DFT results

compound & symmetry & system & theory & remark & substitution energy [eV] \\
\hline
Sn$_{6}$Sb$_{2}$TeSe$_{3}$ & P-1, No. 2 & sulfur-on-selenium substitution (site 2 of 2), 1 out of 9 & r2SCAN & doubtful: the cells may differ in a second way, such as a distortion that only some of them made, so their differences needn't come from the stated change & -0.11 \\